First-principles data

We ran PBE on L12 MnZn3 (NM calculation) (remark: doubtful) and found that its N(E) within ~0.4 eV of E_F is 0.921 states/eV per atom.

When trigonal Mo4S5SeTe2 (space group P3m1, #156) (at a pressure of 3 GPa) is calculated with PBE+D3(BJ) (remark: doubtful), the N(E) within ~0.4 eV of E_F is 0.116 states/eV per atom.

When C36 NbCo2 (space group P63/mmc, #194) is calculated with r2SCAN, the N(E) within ~0.4 eV of E_F is 1.418 states/eV per atom.

We ran rev-vdW-DF2 on trigonal Sn3Si3C4Ge2 (space group P3m1, #156) ([1-100] axis strained uniaxially by +0.5%) and found that its N(E) within ~0.4 eV of E_F is 0.149 states/eV per atom, its energy relative to the unstrained structure is 0.118 meV atom⁻¹ and its uniaxial normal stress (compression negative) is 0.668 GPa.

When rhombohedral Co2Ni3Si10 (space group R-3m, #166) (+1.6% isotropic strain within the (0001) plane) is calculated with PBE, the N(E) within ~0.4 eV of E_F is 0.236 states/eV per atom.

When L10-ordered IrMn (-1.2% isotropic strain within the (110) plane) is calculated with PBE, the N(E) within ~0.4 eV of E_F is 1.014 states/eV per atom, the maximum local spin moment is 2.296 Bohr magnetons, the energy relative to the unstrained structure is 5.437 meV atom⁻¹ and the mean biaxial stress (tension positive) is -5.596 GPa.

When Li18Ga5Si3 (space group P3m1) is calculated with PBE, the N(E) within ~0.4 eV of E_F is 0.297 states/eV per atom.

When cubic InWO3 (space group Pm-3m, #221) (R-3c starting geometry) is calculated with PBE (remark: doubtful), the N(E) within ~0.4 eV of E_F is 0.260 states/eV per atom.

We ran PBE on monoclinic ordered Ta0.75Nb0.25C (space group P2/m, #10) and found that its N(E) within ~0.4 eV of E_F is 0.332 states/eV per atom and its relative energy vs. the C2/m ordering with 42% heteroatomic pairs is 0.138 meV atom⁻¹.

When orthorhombic SbB7N8 (space group Pmm2, #25) (lattice fixed to that of AlB7N8) is calculated with LDA, the N(E) within ~0.4 eV of E_F is 0.168 states/eV per atom.

When monoclinic Mn2PtCdSb2 (space group Pm, #6) is calculated with PBE, the N(E) within ~0.4 eV of E_F is 0.370 states/eV per atom and the maximum local spin moment is 3.905 Bohr magnetons.

When trigonal MnPtSe2 (space group P-3m1, #164) (lattice fixed to that of MnPtTe2) is calculated with PBE, the N(E) within ~0.4 eV of E_F is 0.751 states/eV per atom and the maximum local spin moment is 4.215 Bohr magnetons.